Calculated properties

Mo5Si3 (pentamolybdenum trisilicide) (I4/mcm), random distribution of silicon vacancies, 17% of Si sites, equivalent to 6.2 per 100 total lattice sites | LDA on PBEsol geometries | N(EF): 0.67 states/(eV atom)
hydroxylated α-cristobalite SiO2(101) (single silanols, 4.9 OH/nm²), band of the O-H stretch of weakly hydrogen-bonded OH bonded to Ga and Si (one mode per cell) at the reacting site after the step O-H* + GaMe3 → O-GaMe2* + CH4, 1.6 nm² per periodic cell | rev-vdW-DF2 (remark: not checked against measurements; the product may have lower forms) | absolute IR intensity A per cell (E-field perpendicular to the surface): 0.1 km/mol
I transfer from adsorbed SiHI to the Si/Ti-terminated C54-TiSi2(131) surface (unit cell with a < b < c) to give SiH* and I* | optB88-vdW//rev-vdW-DF2 (remark: not checked against measurements) | energy of reaction with all species adsorbed separately: -0.55 eV
amorphous InZnO_x (In/Zn = 1/1), O atom (bonded to 1 In and 3 Zn; 3.31 Å from the defect) at interstitial H (charge -1; as a hydroxyl; nearest metals Zn at 2.5 Å, In at 2.6 Å, In at 2.7 Å, Zn at 2.8 Å and In at 2.8 Å) | r²SCAN (remark: not checked against measurements; a learned potential made the glass; it may ionize in a larger cell; metals trap two of the electrons, and in HSE06 such forms are almost never as stable as charge +1; includes a lasting rearrangement of the glass; without the cell's charged background, about 0.2 eV higher per unit of positive charge; with the core hole its sign may differ) | initial-state chemical shift of the O 1s binding energy from its mean in the defect-free film: -0.13 eV | O 1s BE shift (initial state only, same atom, defective minus pristine): -0.26 eV
0.5 ML O(3-fold hollow)/Mo(110)-(2×1), Xe atom (no bond to the surface) of reacted XeF2 (split into Xe (with no bond to the surface) and 2 × F (on Mo)), at a coverage of 0.89/nm² | r2SCAN on r2SCAN+rVV10 geometries (remark: other products may be lower) | ground-state Bader charge of Xe: 0.03 e | final-state Bader charge of Xe, including the core-hole charge: 0.91 e | Bader electrons gained by the adsorbate upon core-hole creation (overestimates the charge transfer): 0.20
8-layer 3R-WSe2 (AbA BcB CaC AbA BcB CaC AbA BcB), site order: bottom to top, uppercase = anion | r2SCAN+rVV10 | interplanar spacing across the van der Waals gap between layers 1 and 2 from the bottom: 3.280 Å | interplanar spacing across the van der Waals gap between layers 2 and 3 from the bottom: 3.271 Å | interplanar spacing across the van der Waals gap between layers 3 and 4 from the bottom: 3.268 Å | interplanar spacing across the van der Waals gap between layers 4 and 5 from the bottom: 3.268 Å | interplanar spacing across the van der Waals gap between layers 5 and 6 from the bottom: 3.268 Å | interplanar spacing across the van der Waals gap between layers 6 and 7 from the bottom: 3.271 Å
amorphous InZnO_x (In/Zn = 1/3), In atom (neighbours O at 2.07, 2.08, 2.15, 2.17 and 2.31 Å; nearest metal Zn at 2.92 Å; 3.84 Å from the defect) at an O vacancy (charge +1; the missing O was bonded to 2 In and 2 Zn; nearest metals In at 1.8 Å, In at 2.3 Å, Zn at 2.5 Å, Zn at 2.9 Å and Zn at 2.9 Å) | HSE06 on r2SCAN geometries (remark: not checked against measurements; a learned potential made the glass; it may ionize in a larger cell; this method's Ga and In couplings were 30 to 70% too small in two measured radicals; the isotropic part lacks core polarization; this form is never the stable one in HSE06) | isotropic ¹¹⁵In HFCC: 104 MHz | ¹¹⁵In HFCC (smallest-magnitude principal component): 103 MHz | ¹¹⁵In A-tensor principal value (middle by absolute value): 103 MHz | principal value of A(¹¹⁵In) with the largest magnitude: 106 MHz
Cu (Fm-3m), Zn on Cu's site at the coherent twin boundary on (111) | PBEsol on r2SCAN geometries (remark: not checked against measurements) | segregation energy at the site closest to the fault plane (negative = bound): -0.023 eV
Al2La (Fd-3m), off-stoichiometric, +0.2 at.% Al | r2SCAN + transition-state theory with r2SCAN vibrations (remark: this method missed its lab check on diffusion in compounds; a lower path may exist) | activation energy for net-transport (non-tracer) diffusion of whole formula units at 300 °C: 1.71 eV | log10[Df.u. (cm² s⁻¹)] for net mass transport of complete formula units, not tracer diffusion, at 100 °C: -29.7 | log10[Df.u. (cm² s⁻¹)] for net mass transport of complete formula units, not tracer diffusion, at 300 °C: -21.6 | log10[Df.u. (cm² s⁻¹)] for net mass transport of complete formula units, not tracer diffusion, at 400 °C: -19.3 | frequency factor D0 for net diffusion of complete formula units, not tracer diffusion: 3e-07 cm²/s | activation volume for net-transport (non-tracer) diffusion of whole formula units: 0.86 atomic volumes
MnO2 + F⁻ channel of DEA to gaseous MnO2F | CCSD(T)//ωB97X-D3(BJ) (remark: not checked against measurements; some of this molecule's thresholds have a large triples correction; a ground state's spin is unsure; spin-contaminated) | 0 K thermochemical threshold energy: 1.26 eV
zinc-blende AlP (F-43m), interstitial B | G₀W₀@r2SCAN + r2SCAN relaxation energies (remark: a lower state may be missing; an unsure finite-size correction; not converged with the cell's size; not checked against measurements) | (3+/2+) charge transition level above the VBM: 0.67 eV
the gas-phase reaction Y(nPr)3 → Y(nPr)2 + nPr | a collision-limit estimate on PBE0-D3(BJ) (remark: not checked against measurements) | log₁₀ of the upper-bound high-pressure-limit rate coefficient in s⁻¹ at 200 °C: -8.3 | log₁₀ of the upper-bound high-pressure-limit rate coefficient in s⁻¹ at 300 °C: -3.2 | log₁₀ of the upper-bound high-pressure-limit rate coefficient in s⁻¹ at 400 °C: 0.3
dissociative electron attachment to gas-phase Bi(SiH3)3 forming SiH3⁻ and Bi(SiH3)2 | PBE0-D3(BJ)//ωB97X-D3(BJ) (remark: not checked against measurements) | 0 K thermochemical threshold energy: 0.98 eV
Ru(CH2CHCHCH2)(CO)3/Ru(0001) adsorption system | detailed balance with unit sticking on r2SCAN+rVV10//rev-vdW-DF2 (remark: the same calculation in rev-vdW-DF2 missed its lab check on binding energies) | log10 k_des (s⁻¹) at 200 °C: -33.1 | log10 k_des (s⁻¹) at 300 °C: -23.9 | log10 k_des (s⁻¹) at 400 °C: -17.5
the reaction Sc(Me-amd)2* → Sc(CH3NC(CH3)NCH2)(Me-amd)* + H* on Al/Sc-terminated Al3Sc(111), Me-amd: N,N'-dimethylacetamidinate | optB88-vdW//rev-vdW-DF2 (remark: the same calculation in rev-vdW-DF2 missed its lab check) | intrinsic activation energy of the surface step, from the adsorbed reactant: 0.98 eV
pseudomorphic Ru film on monolayer WS2 | r2SCAN+rVV10 (remark: this method missed its lab check on wetting) | wetting energy per atom for monolayer 1 (relative to unstrained bulk metal, negative if wetting is favorable): 2.71 eV | formation energy per atom of monolayer 2 relative to the unstrained bulk metal: 0.76 eV | formation energy per atom of monolayer 3 relative to the unstrained bulk metal: 1.00 eV | surface energy change Δγ at 1 ML, with the film metal referenced to its bulk: 4.99 J m⁻² | Eb(1 ML) = (E_slab + N E_atom − EML/slab)/N: 3.96 eV
otherwise H-terminated Ge(110), reaction Si3H8(g) → Si2H5* + SiH3* (dissociative adsorption) at two bonded surface atoms (bare Ge and bare Ge), in-plane supercell area 1.36 nm² | HSE06-D3(BJ)//r2SCAN+rVV10 (remark: not checked against measurements) | pre-reaction adsorption energy, negative when bound: -0.77 eV | reaction energy ΔE, separated reactants → product: -2.28 eV
wurtzite AlN with 8.33% In on the cation sublattice, (0001) film, +3% biaxial strain, one Al44In4N48 SQS | r2SCAN+rVV10 | unit-cell volume per cation site: 22.36 Å^3 | axial ratio: 1.529 | mean wurtzite internal parameter u: 0.3899 | average in-plane normal stress, (σ1 + σ2)/2, tension positive: 12.2 GPa
clean W(110), ordered monolayer of the sulfonic acid C4H10O3S (R-SO3H → RSO3* + ½ H2, R = butyl), areal density 3.54 nm⁻², 1-molecule supercell | rev-vdW-DF2 (remark: not checked against measurements) | grafting energy per molecule from the vapour onto the ungrafted surface (favourable when negative): -2.65 eV | SAM formation energy per area vs the unfunctionalized surface and gas-phase precursor (favorable when negative): -9.4 eV/nm² | surface work function prior to functionalisation: 5.11 eV
zincite (zinc oxide), Li interstitial, defect charge +1, concentration 1e20 cm⁻³, carrier-phonon scattering not included | PBEsol (partly with r2SCAN force constants) + T-matrix and Boltzmann transport (remark: the same calculation in r2SCAN missed its lab check on dopants that give free carriers; the defect's scattering is probably a little low; the longest shear waves are probably too slow) | mean defect scattering rate of 0.5 THz phonons: 0.013 ns⁻¹ | mean defect scattering rate of 1 THz phonons: 0.23 ns⁻¹
single gas-phase pair of neutral Si and Au atoms, most stable electronic state found, E = 0 for the dissociated atoms | scalar-relativistic LDA (remark: not checked against measurements) | interaction energy at a separation of 2 Å: -3.731 eV
transition state in the aqueous cleavage of the In-O bond of In(OH)2(H2O)-OIn(OH)2(H2O) (a cluster model of In2O3) by acid hydrolysis with H3O⁺, 3 further explicit waters, etchant at 1 mol/L, hydrolysis; at this point: In-O breaks | ωB97M-V/SMD//B3LYP-D4 | In-O Wiberg bond order (bond to the leaving group): 0.08 | IAO net charge q(In) of the central atom: 1.65 e | leaving-oxygen IAO charge: -0.91 e
amorphous Ga-Zn oxide (Ga:Zn = 1:1), O atom (bonded to 1 Ga and 3 Zn; 3.51 Å from the defect) at an O vacancy holding one H (charge -1; as H on metal; the missing O was bonded to 2 Ga and 1 Zn; nearest metals Ga at 1.9 Å, Zn at 1.9 Å, Ga at 2.4 Å, Zn at 3.2 Å and Ga at 3.3 Å) | r²SCAN (remark: not checked against measurements; a learned potential made the glass; metals trap two of the electrons, and in HSE06 such forms are almost never as stable as charge +1; without the cell's charged background, about 0.2 eV higher per unit of positive charge; with the core hole its sign may differ) | initial-state chemical shift of the O 1s binding energy from its mean in the defect-free film: -0.21 eV | O 1s BE shift (initial state only, same atom, defective minus pristine): -0.41 eV
an isolated pair of neutral Tc and Ru atoms, lowest electronic state found, relative to the separate atoms | scalar-relativistic r2SCAN (remark: not checked against measurements) | interaction energy at a separation of 0.3 Å: 11127.0 eV | interaction energy at a separation of 0.35 Å: 7631.5 eV | interaction energy at a separation of 0.4 Å: 5314.3 eV | interaction energy at a separation of 0.45 Å: 3741.9 eV | interaction energy at a separation of 0.5 Å: 2722.9 eV | interaction energy at a separation of 0.6 Å: 1547.8 eV
ZrO2 in the tetragonal P42/nmc phase with 12.5% gallium and 12.5% niobium substitution on the cation sublattice, fully relaxed Zr24Ga4Nb4O64 supercell, one special quasi-random structure | r2SCAN+rVV10 (remark: the tetragonal cell is distorted, and is tetragonal only on average) | unit-cell volume per cation site: 33.35 Å^3
HfZrO4 (P-1), F on O's site, an ordered alloy, on the 2i site with 1 Hf + 2 Zr + 1 O neighbours at a mean 2.20 Å | HSE06 (remark: this method missed its lab check on levels) | free-to-bound emission linewidth at room temperature (hole capture in charge state 0): 0.59 eV
amorphous HfO2 with 6.7 OH/nm², tetrakis(ethylmethylamido)hafnium adsorbed on a full inhibitor layer of butylphosphonic acid (bound by BuPO3H2 + OH* → PC4H10O3* + H2O; 3.3 per nm²), less one molecule per cell,, 1.19 nm² slab cell, gas phase at 10 Pa | transition-state theory on optB88-vdW//r2SCAN+rVV10 (remark: not checked against measurements; one patch of a glass that a learned potential made; with estimated vibrations) | log10 of the equilibrium site occupancy (fraction of sites) by the intact molecule at 250 °C, neglecting reactions: -0.3
commensurately strained Al0.25Ga0.75N on (0001) GaN, N atom (bonded to 1 H at 1.01 Å and 3 Ga at 1.95 Å; bonded to the added H; 3.7 Å into the Al0.25Ga0.75N from the interface at the Ga face (0001) of GaN) at interstitial H (charge +1; 2.7 Å into the Al0.25Ga0.75N from the interface at the Ga face (0001) of GaN) in a stack | r2SCAN ΔSCF on HSE06 geometries (remark: atoms' shifts narrowly missed their lab check; one small model of the interface; the alloy is an ordered stand-in; includes this model's interface dipole) | N 1s XPS chemical shift relative to the average binding energy inside defect-free GaN: 1.20 eV
clean Si(111)-2×2 with adatoms, reaction NH3(g) → NH2* + H* (dissociative adsorption; NH2 goes to the Si adatom and H to the Si rest atom) at an adatom and the nearest rest atom (bare Si and bare Si), 1.54 nm² cell | r2SCAN+rVV10 | newly formed N–Si bond distance in the final state: 1.71 Å | newly formed H–Si bond distance in the final state: 1.49 Å
the aqueous cleavage of the Si-C bond of Si(OH)3-CH3 (a cluster model of a low-k organosilicate) by acid hydrolysis with H3O⁺, 3 further explicit waters, etchant at 1 mol/L, an alternative to the lowest path found, direct path with no adduct | PBE0-D3(BJ)/SMD//B3LYP-D4 (remark: this method missed its lab check; probably too high, as the hydronium must stay beside the bond) | free energy of activation ΔG_act (25 °C, max. rise from reactants or any prior minimum): 183.3 kJ/mol
rutile TiO2 with 2 Al_Ti and 1 V_O per 16-f.u. cell, most stable candidate in the search, +1% biaxially strained (100) layer with P1 symmetry, rutile prototype axes | GGA-PBEsol (remark: the same calculation in r2SCAN+rVV10 missed its lab check; the rutile cell can't hold a distortion that may lower it; the cell is polar, so this may be a frozen ferroelectric's response; r2SCAN+rVV10 missed a lab check of how strain shifts anatase's soft mode; undoped rutile TiO2 comes out much too soft) | frequency of the a-polarised soft phonon: 81 1/cm | soft-mode frequency along the b axis: 81 1/cm | frequency of the c-polarised soft phonon: 104 1/cm | soft-mode share of the a-axis lattice permittivity: 0.34 | proportion of the ionic dielectric response along b arising from the soft phonon: 0.45 | Δε_soft/ε_ion along c: 0.27
rutile titanium dioxide, H interstitial paired with the H interstitial, charge +1, spin 1/2, about C1 symmetry, nucleus: Ti with 6 O at 1.87 to 2.03 Å, 2.87 Å from the atom with the most spin | PBEsol on HSE06 geometries (remark: not checked against measurements; this charge is never the stable one) | ⁴⁷Ti quadrupolar coupling constant: 17.5 MHz